Computed values

According to DFT (PBE), a neutral Hf antisite on the Mo site in Ti2HfMoC4 in P2/m, No. 10 (32-atom cell) has a density of states within about 0.4 eV of the Fermi level of 0.320 states/eV per atom.
According to DFT (LDA), AlB2-type titanium diboride in P6/mmm, No. 191 has a density of states within about 0.4 eV of the Fermi level of 0.129 states/eV per atom.
According to DFT (r2SCAN), rock-salt hafnium nitride has a density of states within about 0.4 eV of the Fermi level of 0.272 states/eV per atom.
According to DFT (PBEsol), MnCoPt3Ni3 in P4mm, No. 99 has a density of states within about 0.4 eV of the Fermi level of 1.233 states/eV per atom, a spin polarisation near the Fermi level of -33.65 % and a largest spin moment on one atom of 3.377 μB.
At the DFT (PBE) level, a 2D sheet of ordered Zr0.5Ti0.5TeSe shows a density of states within about 0.4 eV of the Fermi level of 0.339 states/eV per atom and an energy of mixing from ZrTiSe4 and ZrTiTe4 as such sheets of 9.838 meV/atom.
According to LAK, a Sb-on-Ge substitution (site 2 of 2) in Pt2Ge in P31m, No. 157 (1 in 9) has a density of states within about 0.4 eV of the Fermi level of 0.176 states/eV per atom.
At the DFT (PBE) level, the neutral N vacancy (next to 1 Nb, 3 Ta and 1 V) in Ta3Nb2VN6 in P3, No. 143 (36-atom cell) shows a density of states within about 0.4 eV of the Fermi level of 0.230 states/eV per atom, a spin polarisation near the Fermi level of 7.00 %, a net spin moment of the cell of 0.899 μB and a largest spin moment on one atom of 0.509 μB.
According to DFT (PBEsol), a Zn-on-Si substitution in ordered PdGe0.5Si0.5 in P21/m, No. 11 (12.5% Zn) has a density of states within about 0.4 eV of the Fermi level of 0.259 states/eV per atom.